DFT results

Bi2Li3Tb (#164)
functional: DFT-PBEsol
density of states within about 0.2 eV of the Fermi level: 1.280 states/eV per atom
spin polarisation near the Fermi level: -93.78 %
largest spin moment on one atom: 5.797 μB

AgGe4Ir3Sr2 (#21)
functional: r²SCAN+SOC
density of states within about 0.4 eV of the Fermi level: 0.557 states/eV per atom

Mo5Ta2 (#166), neutral v_Mo (next to 10 Mo and 4 Ta), 28-site supercell
functional: DFT-r2SCAN
largest shift of a host atom: 0.067 Å

Mg2BeCdS4 (R3m), In substituting for Cd (site 1 of 2), 1 in 6
functional: optB86b-vdW
remark: doubtful: the moment doesn't fit the electron count, so bands are partly filled on this k-mesh
net spin moment of the cell: 0.778 μB
largest spin moment on one atom: 0.204 μB

GeSi7 (#13), neutral v_Si (site 2 of 4), 32-atom host supercell, Si-rich regime
functional: DFT-PBEsol
defect formation energy: 3.35 eV

ScNi2Sb (Fm-3m), Si substituting for Sb, 1 in 8
functional: DFT-PBEsol
density of states within about 0.4 eV of the Fermi level: 0.495 states/eV per atom

LaRu2GeN (Cmcm), (100) surface, 5.9 Å film
functional: DFT-PBEsol
calculated band gap: 0.00 eV

Pd5Au7, (100) film, about 13 Å thick ({10-12} on the underlying hexagonal axes), with Ni for the outermost Au
functional: DFT-PBEsol
net moment: 0.08 μB/atom

Ba3O9SnTi2 (#35), neutral Sn_Ti, 30-site supercell
functional: DFT-HSE06
largest shift of a host atom: 0.159 Å

Y3Cu2 (Cmmm)
functional: DFT-r2SCAN
volume: 24.2 Å³/atom

CaHF (F-43m)
functional: DFT-HSE06
density: 2.460 g/cm³
mean distance to the nearest neighbour: 2.362 Å
mean distance from F to its 4 nearest neighbours: 2.362 Å
mean distance from H to its 4 nearest neighbours: 2.362 Å

Mg2CdHgSe4 (Cm), (010) surface, 8.6 Å film
functional: DFT-r2SCAN
ionization energy: 6.19 eV